We ran vdW-DF-cx on the (0001) surface plane of Ni3Ge2 (R-3m, #166) (18.3 Å thick film) and found that its near-Fermi-level density of states (DOS, window half-width ≈ 0.2 eV) is 0.592 states/eV per atom.
When the (101) surface plane of Ag4PdCa5 (P4/mmm, #123) (14.1 Å thick film) is calculated with r²SCAN+D3(BJ), the workfunction is 3.20 eV.
When In at the Ag position (In_Ag) in Ga9Ag2Mg3 (C2/m, #12) (on 1 of 4 sublattice sites) is calculated with HSE, the substitutional energy is 0.79 eV.
We ran PET-MAD-S 1.6 (machine-learned potential) on Pb2HgSnTe3Se (Pm) and found that its volume is 33.6 A^3/atom.
We ran TM on the (100) surface plane of Fe2ErB2 (I4/mmm, #139) (3.6 Å thick film) and found that its near-Fermi-level density of states (DOS, window half-width ≈ 0.2 eV) is 1.675 states/eV per atom, its spin polarisation near the Fermi level is -71.82 % and its highest spin magnetic moment among all atomic sites is 2.616 Bohr magnetons.
When SrBaPBr (R3m, #160) is calculated with PET-OMat-S+D3(BJ) (machine-learned potential), the lowest q = 0 optical phonon frequency ν_opt (minus sign if imaginary) is 68.17 cm⁻¹.
When the (110) surface plane of Zn2NiFe (P4/mmm, #123) (5.5 Å thick film) is calculated with GGA-PBEsol, the near-Fermi-level density of states (DOS, window half-width ≈ 0.2 eV) is 0.705 states/eV per atom, the spin polarisation near the Fermi level is -52.69 % and the highest spin magnetic moment among all atomic sites is 2.462 Bohr magnetons.
We ran r²SCAN-L on Al5AsSe4 (Immm) and found that its E_form is -0.43 eV per atom.
When the (100) surface of MgAuZn2 (I4/mmm) (6.0 Å film) is calculated with GGA-PBEsol (remark: doubtful), the near-Fermi-level density of states (DOS, window half-width ≈ 0.2 eV) is 0.439 states/eV per atom.
We ran HSE on S at the O position (S_O) (site 3 of 3) in Na2TeO3 (P21/c, #14) (on 1 of 24 sublattice sites) and found that its calculated widest band gap in the vicinity of the Fermi level is 4.283 eV and its calculated HOMO-LUMO energy gap ΔEHL is 4.283 eV.
We ran PBEsol+DMFT on Be substituting for Co in hcp Co (P63/mmc) (1 in 36) and found that its maximum long-time d-shell magnetic moment in the paramagnetic phase is 0.679 Bohr magnetons and its largest instantaneous d-shell magnetic moment is 1.598 Bohr magnetons.
We ran HSE on the (100) surface of In5P2AsSb2 (Imm2) (6.5 Å film) and found that its IP is 5.28 eV.